[MVS] C₂BiO₃ [C2/m, #12]: directional harmonic mean hole mass ⟨1/m_h*⟩⁻¹ = 0.669 m_e
[r2SCAN+rVV10] NaPb₄Ta₃O₁₂ [Im3̄m, #229]: directional harmonic mean hole mass ⟨1/m_h*⟩⁻¹ = 0.547 m_e
[GGA-PBEsol] Hg₂MgZn₃S₆ [Pm, #6]: directional harmonic mean hole mass ⟨1/m_h*⟩⁻¹ = 0.336 m_e
[MS1] YbOCl [R3̄m, #166], -3% strain along the [112̄0] axis, no transverse cell relaxation (remark: 4f levels left out): directional harmonic mean hole mass ⟨1/m_h*⟩⁻¹ = 1.939 m_e
[HSE] Cs₂Ca₂AsSb [P4mm, #99], constrained to the Cs₂Sr₂AsSb lattice (remark: doubtful): directional harmonic mean hole mass ⟨1/m_h*⟩⁻¹ = 1.868 m_e
[vdW-DF] HfO2 [Pa-3], on the lattice of PtO2 (remark: doubtful): directional harmonic mean hole mass ⟨1/m_h*⟩⁻¹ = 0.978 m_e
[rev-vdW-DF2] Zr2HfSn2Se10 [P3m1] (remark: doubtful: the gap is so narrow that the bands may be inverted): directional harmonic mean hole mass ⟨1/m_h*⟩⁻¹ = 0.530 m_e
[mBEEF] CdSiCl₆ [R3̄, #148]: directional harmonic mean hole mass ⟨1/m_h*⟩⁻¹ = 2.283 m_e